Simulation summary

formula  symmetry  system  method  result  measured
Cu2PdWTe4  P-42m  temperature: 300, bands: hse06, carriers: electrons, doping: 19  r2SCAN's bands fitted to HSE06's (with spin-orbit coupling)  HSE06 band gap of the underlying bands, including spin–orbit coupling 0.80 eV  -
SnSrLiGe  #63  pair: Ge Sn  PET-MAD, in a cluster expansion on structures that the potential relaxed and DFT didn't  order–disorder temperature T$_{OD}$ from a cluster expansion (CE) of ML-potential energies 485 K; antisite concentration at 1000 K from a cluster expansion fitted to a machine-learned potential 31.1 %; E$_{ord}$ (MLIP-CE) 18 meV per atom  -
HgSrNa$_2$Sb$_2$  #26  -  r2SCAN+rVV10  V/N 29 Å^3/atom  -
η-AlF$_3$  -  -  r2SCAN  mass density 2.50 g/cm^3; decomposition energy ΔE$_d$ (compound minus competing phases) 20 meV per atom; E$_{coh}$ 5.41 eV per atom  AlF3 (R-3c): cohesive energy = 2067.5 kJ/mol (298 K, standard enthalpy of atomisation); AlF3 (trigonal, R-3c): density = 3.1 g/cm³
K$_2$B$_4$O$_7$  #2  -  HSE06  calculated minimum vertical gap between the valence and conduction bands 6.42 eV  -
β-TeO$_2$  -  -  r2SCAN  hole effective mass in the heaviest direction 2.71 m0; vertical energy spacing from the valence band edge to the next band below 0.26 eV; smallest splitting between the lowest and next conduction bands near the conduction band minimum 0.45 eV; smallest energy separation to the next band among states near the valence band maximum 0.00 eV; magnitude of the exchange splitting of the conduction band edge 0.00 eV; depth of the highest opposite-spin valence state below the valence band maximum 0.00 eV  -
FeOCl-type TiNBr  -  -  r2SCAN+rVV10  smallest splitting between the lowest and next conduction bands near the conduction band minimum 1.26 eV; smallest energy separation to the next band among states near the valence band maximum 0.17 eV; mean conduction-band effective mass parallel to the layers 0.28 m0  -
Li2AuGa2  R-3m  -  anisotropic Eliashberg theory in r2SCAN  r2SCAN superconducting critical temperature from the anisotropic Eliashberg equations 0.0 K  -
ordered AgTe$_{0.25}$S$_{1.75}$  #146  wavelength: 633, thickness: 200  PBEsol, from the optical spectrum  intraband plasma frequency 4.08 eV  -
Hg$_2$BOF$_3$  #6  -  r2SCAN+rVV10  calculated minimum vertical gap between the valence and conduction bands 3.34 eV  -
CsClF  #139  gap: HSE06  the Bethe-Salpeter equation (on r2SCAN's bands)  E$_b$^BSE (lowest singlet exciton) 3.132 eV; energy offset ΔE of the lowest optically bright exciton from the lowest singlet state 1776 meV; E(S$_1$) − E(T$_1$) 776.5 meV  -
Rb2BiH  Pnma  -  r2SCAN  V/N 39 Å^3/atom  -
BaBr$_2$  #85  temperature: 300  Boltzmann equation in r2SCAN+rVV10  average lattice thermal conductivity at 300 K (r2SCAN+rVV10) 0.67 W/m-K; minimum over directions of the lattice thermal conductivity κ$_l$ at 300 K from r2SCAN Boltzmann transport 0.54 W/m-K; lattice thermal conductivity anisotropy ratio κ$_{max}$/κ$_{min}$ at 300 K (BTE, r2SCAN) 1.35; mean relative spectral width of the phonon modes at 300 K from Boltzmann transport theory at the r²SCAN level 3.5 %; fractional contribution of intermode tunnelling to κ$_{ph}$ at T = 300 K from the phonon Boltzmann equation in r2SCAN 34 %  -
TlCsBr$_2$  #38  -  r2SCAN+rVV10  mass density 5.40 g/cm^3; decomposition energy ΔE$_d$ (compound minus competing phases) 42 meV per atom; E$_{coh}$ 2.99 eV per atom  -
KSb  #139  temperature: 300  Boltzmann equation in PET-MAD, on a structure that the potential relaxed and DFT didn't  κ$_C$/(κ$_P$ + κ$_C$) at 300 K (phonon BTE, ML potential) 6 %; fraction of the scattering of heat-carrying phonons arising from four-phonon (4ph) processes at 300 K in a Boltzmann transport calculation with a machine learning interatomic potential (MLIP) 10 %; cutoff MFP giving half of the total lattice thermal conductivity at 300 K by the BTE with a machine-learned force field 21.0 nm  -
perovskite SrGeO$_3$  -  -  r2SCAN  mass density 6.29 g/cm^3; decomposition energy ΔE$_d$ (compound minus competing phases) 84 meV per atom; E$_{coh}$ 5.28 eV per atom  SrGeO3 (triclinic, P-1): density = 4.47 g/cm³ (direct density measurement)
Tl$_2$SeS$_2$  #44  -  r2SCAN, of the electrons alone, at long wavelengths  index of refraction 2.904; linear birefringence 0.149  -
Pt$_5$MnAs  #123  -  PBEsol  mean spin polarisation of the phonon-limited current 32 %; maximum current spin polarization in any direction (electron–phonon scattering only) 32 %; absolute value of the average spin polarisation of the phonon-limited current 32 %; smallest principal value of the phonon-limited resistivity tensor at 300 K 11.24 μΩ-cm  -
TiS$_3$C$_2$N$_2$  #1  -  r2SCAN+rVV10  magnetic moment 0.0 μ_B/atom  -
O3-RhNaO$_2$  #166  -  r2SCAN  mass density 6.05 g/cm^3; decomposition energy ΔE$_d$ (compound minus competing phases) -80 meV per atom  -
SnBH$_3$S  #156  -  r2SCAN+rVV10  V/N 14 Å^3/atom  -
B1 YTe  -  -  r2SCAN+rVV10, from the optical spectrum  intraband plasma frequency 5.89 eV  -
CaSbO$_2$I  #107  -  at 0 K, r2SCAN+rVV10  largest component of the clamped Pockels tensor 12.82 pm/V; largest product of refractive index cubed and clamped Pockels coefficient 147.3 pm/V; clamped (n³r/ε)_max with ε along the field 8.82 pm/V  -
Zn$_3$PI$_3$  #144  -  HSE06  calculated minimum vertical gap between the valence and conduction bands 3.05 eV  -
ZrRb$_2$Te$_2$Se  #36  -  r2SCAN  calculated minimum vertical gap between the valence and conduction bands 1.47 eV  -
HfSb  #198  -  anisotropic Eliashberg theory in PBEsol  T$_c$ (aniso. Eliashberg) 0.0 K  -
chalcopyrite ZnSiAs$_2$  -  -  r2SCAN+rVV10  mass density 4.75 g/cm^3; decomposition energy ΔE$_d$ (compound minus competing phases) -111 meV per atom; E$_{coh}$ 3.42 eV per atom  density = 4.7 g/cm³ (chalcopyrite)
InCdRh$_2$  #225  -  r2SCAN  mass density 11.04 g/cm^3; decomposition energy ΔE$_d$ (compound minus competing phases) -11 meV per atom; E$_{coh}$ 3.97 eV per atom; electronic DOS g(E$_F$) 0.37 per eV per atom  -
PbTlCl$_3$  #63  -  r2SCAN, of the electrons alone, at long wavelengths  linear birefringence 0.100; index of refraction 2.061  -
Ge$_2$SbTe$_3$Cl  #160  -  r2SCAN+rVV10 with independent particles and HSE06's gap, at long wavelengths  independent-particle birefringence Δn in the long-wavelength limit 0.631; static refractive index in the independent-particle approximation 5.06  -
Zr$_3$O  #182  -  r2SCAN+rVV10  ΔE$_f$ -1.5 eV per atom  -
GaZn$_2$CuTe$_4$  #121  -  r2SCAN  V/N 28 Å^3/atom  -